Calculated properties

crystal  space group  system  functional  remark  result
(001) ScMnGe surface  P4/nmm, no. 129  thickness t = 20.2 Å  LDA  -  average DOS within approximately ±0.2 eV of the Fermi level 0.604 states/eV per atom; electron spin polarization in an energy window around EF -27.23 %; maximum atom-resolved spin moment 2.398 μ_B
NbO  Pm-3m  Ce substituting for Nb, 1 in 12  GGA-PBEsol  -  unit cell dimension a 4.237 Å; avg. dopant–NN distance (4 neighbors) 2.246 Å; relative change in mean atomic volume 3.294 %
WCo2Al  P4/mmm, no. 123  -  EAM (force field)  -  mean atomic volume 13.8 Å³ per atom
(010) FeSbSe surface  P2_1/c, no. 14  thickness t = 12.1 Å  r2SCAN+rVV10  -  VBM depth below vacuum 4.81 eV
(10-10) Mg4Rh2PtAu surface  R-3m, no. 166  thickness t = 6.4 Å  r²SCAN  -  surface energy per unit area 1.71 J/m²
Mg2RhAl3  R-3m, no. 166  -  HSE  -  average DOS within approximately ±0.4 eV of the Fermi level 0.276 states/eV per atom; Hill shear modulus 63.03 GPa; VRH Young's modulus 155.8 GPa; C11 166.2 GPa; C12 54.76 GPa; C13 55.88 GPa
RbLiBr2  P4/nmm, no. 129  substitutional Te on the Br site (6-fold site), 1 in every 16 substituted  r2SCAN+D3(BJ)  -  total spin magnetic moment of the cell 1 μ_B; maximum atom-resolved spin moment 0.502 μ_B
Ag12InAu3  Im-3m, no. 229  -  PET-OMat-S (machine-learned potential)  -  mean atomic volume 18.1 Å³ per atom
Hf2S (dihafnium sulfide)  P6_3/mmc, no. 194  (10-11) facet, thickness t = 11.2 Å  GGA-PBEsol  -  surface energy per unit area 2.04 J/m²
CaZnSi  P6_3/mmc, no. 194  neutral Zn-site vacancy, 54-atom supercell, referenced to the pure elements  SCAN+rVV10  doubtful: it includes the strain energy of another functional's geometry  E_form 1.49 eV
(100) Nb6MoRu surface  I4/mmm, no. 139  thickness t = 11.3 Å  vdW-DF3-opt1  -  WF 4.55 eV
WCo3  I4/mmm  (100) surface, 3.6 Å film  HSE  doubtful  WF 4.39 eV